DFT results

We ran hybrid DFT (HSE06) on an oxygen vacancy close to the interface between amorphous Al2O3 and (-201) β-Ga2O3 (site in the amorphous Al2O3 film, 1.0 Å off interface 2, CN = 3 (Al)) (remark: one site in one model; a metastable level; this method missed its lab check; includes rebonding) and found that its vertical level above valence band of β-Ga2O3 (charge 0 to +1) is 1.77 eV, its relaxation energy after the vertical transition (charge 0 to +1) is 2.25 eV and its mass-weighted displacement ΔQ between the charge states (+1/0) is 5.2 amu^½ Å.